First-principles data

amorphous InGaZnO4 of low density (5.53 g/cm³), O vacancy (charge +1; the missing O was bonded to 2 In and 1 Zn; nearest metals In at 2.1 Å, In at 2.1 Å, Zn at 2.7 Å, Zn at 3.6 Å and Zn at 3.7 Å) | LAK on r2SCAN geometries (remark: not checked against measurements; a learned potential made the glass; it may ionize in a larger cell; this form is never the stable one in HSE06) | rms EPR linewidth ΔB_rms (whole pattern, In, Ga and H hyperfine structure) 284.8 mT | residual In, Ga and H hyperfine-induced ESR width without the dominant nucleus (SD of the full spectrum about its centre) 151.2 mT | PR_spin (fraction of cell, ≈170 atoms) 0.062
amorphous GaZnO_x (Ga/Zn = 1/5), O vacancy (charge +1; the missing O was bonded to 1 Ga and 2 Zn; nearest metals Zn at 1.7 Å, Zn at 1.8 Å, Ga at 2.5 Å, Zn at 2.7 Å and Zn at 2.8 Å) | LAK on r2SCAN geometries (remark: not checked against measurements; a learned potential made the glass; this form is never the stable one in HSE06) | rms EPR linewidth ΔB_rms (whole pattern, In, Ga and H hyperfine structure) 0.6 mT | residual In, Ga and H hyperfine-induced ESR width without the dominant nucleus (SD of the full spectrum about its centre) 0.4 mT | PR_spin (fraction of cell, ≈150 atoms) 0.059
amorphous InGaZnO_x (In/Ga/Zn molar ratio 2/1/1), interstitial H (charge 0; as H on metal; nearest metals Zn at 1.7 Å, In at 2.5 Å, Ga at 2.6 Å, In at 2.7 Å and In at 2.7 Å) | LAK on r2SCAN geometries (remark: not checked against measurements; a learned potential made the glass; this form is never the stable one in HSE06) | rms EPR linewidth ΔB_rms (whole pattern, In, Ga and H hyperfine structure) 19.7 mT | residual In, Ga and H hyperfine-induced ESR width without the dominant nucleus (SD of the full spectrum about its centre) 13.4 mT | PR_spin (fraction of cell, ≈170 atoms) 0.037
amorphous InGaO_x (In/Ga = 1/1), O vacancy (charge +1; the missing O was bonded to 1 In and 2 Ga; nearest metals Ga at 1.7 Å, Ga at 1.8 Å, In at 2.5 Å, In at 3.5 Å and In at 3.8 Å) | LAK on r2SCAN geometries (remark: not checked against measurements; a learned potential made the glass; this form is never the stable one in HSE06) | rms EPR linewidth ΔB_rms (whole pattern, In, Ga and H hyperfine structure) 59.8 mT | residual In, Ga and H hyperfine-induced ESR width without the dominant nucleus (SD of the full spectrum about its centre) 25.6 mT | PR_spin (fraction of cell, ≈180 atoms) 0.044
amorphous InGaZnO_x (In/Ga/Zn molar ratio 3/1/2), O vacancy (charge +1; the missing O was bonded to 1 In, 1 Ga and 2 Zn; nearest metals Ga at 1.9 Å, Zn at 2.0 Å, Zn at 2.4 Å, In at 2.6 Å and In at 3.4 Å) | r2SCAN (remark: not checked against measurements; a learned potential made the glass; this form is never the stable one in HSE06) | rms EPR linewidth ΔB_rms (whole pattern, In, Ga and H hyperfine structure) 36.4 mT | residual In, Ga and H hyperfine-induced ESR width without the dominant nucleus (SD of the full spectrum about its centre) 10.0 mT | PR_spin (fraction of cell, ≈170 atoms) 0.056
amorphous InGaZnO_x (In/Ga/Zn molar ratio 3/2/1), O vacancy (charge +1; the missing O was bonded to 1 In, 1 Ga and 1 Zn; nearest metals In at 2.2 Å, Ga at 2.5 Å, Zn at 2.6 Å, Zn at 2.7 Å and In at 3.4 Å) | r2SCAN (remark: not checked against measurements; a learned potential made the glass; it may ionize in a larger cell; this form is never the stable one in HSE06) | rms EPR linewidth ΔB_rms (whole pattern, In, Ga and H hyperfine structure) 357.3 mT | residual In, Ga and H hyperfine-induced ESR width without the dominant nucleus (SD of the full spectrum about its centre) 74.4 mT | PR_spin (fraction of cell, ≈170 atoms) 0.105
amorphous InGaZnO_x (In/Ga/Zn molar ratio 2/1/2), O vacancy (charge +1; the missing O was bonded to 1 In and 2 Ga; nearest metals Ga at 1.7 Å, Ga at 1.9 Å, In at 2.6 Å, Ga at 3.1 Å and Zn at 3.4 Å) | HSE06 on r2SCAN geometries (remark: not checked against measurements; a learned potential made the glass; this form is never the stable one in HSE06) | rms EPR linewidth ΔB_rms (whole pattern, In, Ga and H hyperfine structure) 56.9 mT | residual In, Ga and H hyperfine-induced ESR width without the dominant nucleus (SD of the full spectrum about its centre) 34.9 mT | PR_spin (fraction of cell, ≈160 atoms) 0.048
amorphous InGaZnO_x (In/Ga/Zn molar ratio 2/3/1), O vacancy (charge +1; the missing O was bonded to 3 In; nearest metals In at 1.7 Å, In at 2.2 Å, In at 2.3 Å, Ga at 3.1 Å and Zn at 3.4 Å) | r2SCAN (remark: not checked against measurements; a learned potential made the glass; this form is never the stable one in HSE06) | rms EPR linewidth ΔB_rms (whole pattern, In, Ga and H hyperfine structure) 295.8 mT | residual In, Ga and H hyperfine-induced ESR width without the dominant nucleus (SD of the full spectrum about its centre) 54.1 mT | PR_spin (fraction of cell, ≈170 atoms) 0.048
amorphous InGaZnO_x (In/Ga/Zn molar ratio 1/1/2), O vacancy (charge +1; the missing O was bonded to 1 In, 1 Ga and 2 Zn; nearest metals Zn at 2.2 Å, Ga at 2.3 Å, In at 2.5 Å, Zn at 2.7 Å and Zn at 2.9 Å) | HSE06 on r2SCAN geometries (remark: not checked against measurements; a learned potential made the glass; this form is never the stable one in HSE06) | rms EPR linewidth ΔB_rms (whole pattern, In, Ga and H hyperfine structure) 67.2 mT | residual In, Ga and H hyperfine-induced ESR width without the dominant nucleus (SD of the full spectrum about its centre) 7.3 mT | PR_spin (fraction of cell, ≈160 atoms) 0.039
amorphous GaZnO_x (Ga/Zn = 1/1), O vacancy (charge +1; the missing O was bonded to 2 Ga and 1 Zn; nearest metals Ga at 1.6 Å, Zn at 2.6 Å, Ga at 2.7 Å, Ga at 3.1 Å and Zn at 3.2 Å) | r2SCAN (remark: not checked against measurements; a learned potential made the glass; this form is never the stable one in HSE06) | rms EPR linewidth ΔB_rms (whole pattern, In, Ga and H hyperfine structure) 166.9 mT | residual In, Ga and H hyperfine-induced ESR width without the dominant nucleus (SD of the full spectrum about its centre) 4.4 mT | PR_spin (fraction of cell, ≈160 atoms) 0.024
amorphous InGaZnO_x (In/Ga/Zn molar ratio 1/4/1), O vacancy (charge +1; the missing O was bonded to 3 Ga; nearest metals Ga at 1.8 Å, Ga at 2.0 Å, Ga at 2.2 Å, Ga at 3.1 Å and Zn at 3.1 Å) | r2SCAN (remark: not checked against measurements; a learned potential made the glass; it may ionize in a larger cell; this form is never the stable one in HSE06) | rms EPR linewidth ΔB_rms (whole pattern, In, Ga and H hyperfine structure) 96.7 mT | residual In, Ga and H hyperfine-induced ESR width without the dominant nucleus (SD of the full spectrum about its centre) 27.3 mT | PR_spin (fraction of cell, ≈170 atoms) 0.044
amorphous GaZnO_x (Ga/Zn = 5/1), O vacancy (charge +1; the missing O was bonded to 2 Ga and 1 Zn; nearest metals Ga at 1.6 Å, Zn at 2.0 Å, Ga at 2.5 Å, Ga at 2.8 Å and Ga at 3.2 Å) | r2SCAN (remark: not checked against measurements; a learned potential made the glass; this form is never the stable one in HSE06) | rms EPR linewidth ΔB_rms (whole pattern, In, Ga and H hyperfine structure) 117.8 mT | residual In, Ga and H hyperfine-induced ESR width without the dominant nucleus (SD of the full spectrum about its centre) 6.8 mT | PR_spin (fraction of cell, ≈170 atoms) 0.026